Calculated properties

Compound	Space group	Functional	Remark	Result
LiSr2PuO6	P21/c	r2SCAN	-	conduction-band effective mass 26.00 mₑ
Zr6CO2N3	C2/m, monoclinic	r2SCAN	-	mean atomic volume 12.3 Å³ per atom
Sr3Sn5 intermetallic	Cmcm, orthorhombic	r2SCAN	-	elastic tensor component C44 16.1 GPa; elastic tensor component C55 19.7 GPa; elastic tensor component C66 21.2 GPa
Mg3Au4In4 intermetallic	Immm, orthorhombic	r2SCAN	-	free-carrier plasma energy without interband screening 6.35 eV; unscreened plasma energy (minimum over polarisation directions) 6.20 eV; lowest plasmon energy 10.78 eV; negative of the ratio of the real to the imaginary part of the permittivity at 633 nm 1.6; opaque-surface solar absorptance α_sol 19 %; light transmittance τv of a 10 nm layer 22 %
HfPtGa6 intermetallic	R-3m, rhombohedral	r2SCAN	-	nearest-neighbour Pt–Ga distance 2.45 Å; nearest-neighbour Hf–Ga distance 2.77 Å
CrAu5 intermetallic	C2/m, monoclinic	r2SCAN	-	computed band gap including spin-orbit coupling 0.00 eV
Na2Al2SiS6	Cc, monoclinic	r2SCAN shifted to the HSE06 gap	-	nb(589 nm) 2.04; refractive index n at 589 nm for polarisation normal to (100) 2.07; nc(589 nm) 2.08
Pt2VAl intermetallic	P4/mmm, tetragonal	r2SCAN	-	nearest-neighbour Pt–Al distance 2.61 Å; nearest-neighbour Pt–V distance 2.79 Å
Ba2IrPdIn4 intermetallic	Amm2, orthorhombic	r2SCAN	-	plasma frequency ωp 3.47 eV; square root of the mean-square Fermi velocity 5.18 ×10⁵ m/s; bulk resistivity × electron mean free path 22.2 ×10⁻¹⁶ Ω m²; min. plasma freq. 3.24 eV; largest principal value of ωp 3.76 eV; figure of merit ρλ along the optimal transport axis 19.5 ×10⁻¹⁶ Ω m²
Ho6CoTe2 (holmium cobalt telluride)	P-62m, hexagonal	r2SCAN+rVV10	4f moments left out	fractional change in magnetic moment per fractional change in volume 3.97; inverse volume compressibility 64.1 GPa
CaCu5-type YCu5	-	r2SCAN	-	absorption cross section per unit volume of a small sphere in water from 400 to 700 nm 27 μm²/μm³; absorption cross section per unit volume of a small sphere in water from 700 to 1350 nm 3.4 μm²/μm³
W2MoTe4Se2	P3m1, trigonal	r2SCAN+rVV10	-	average net Bader charge per W atom 0.96 e; average net Bader charge per Mo atom 0.65 e; average net Bader charge per Te atom -0.33 e; average net Bader charge per Se atom -0.62 e
Ca2Pd3ZnAl4 intermetallic	P-4m2, tetragonal	r2SCAN	-	Ca-3d N(EF) per eV per Ca atom 0.46; Pd-4d N(EF) per eV per Pd atom 0.21; Zn-3d N(EF) per eV per Zn atom 0.014; Al-3p N(EF) per eV per Al atom 0.60
Ca4AuAl intermetallic	P21/m, monoclinic	r2SCAN	-	Ca-3d N(EF) per eV per Ca atom 0.50; Au-5d N(EF) per eV per Au atom 0.032; Al-3p N(EF) per eV per Al atom 1.06
Ba3CaPt2O9 (barium calcium platinum oxide)	C2/c, monoclinic	r2SCAN	-	computed total gap width in the non-metallic spin channel 2.84 eV
GaCrAsO6	P42nm, tetragonal	r2SCAN+U	-	mean Cr spin magnetic moment including the spin polarization it induces 2 μB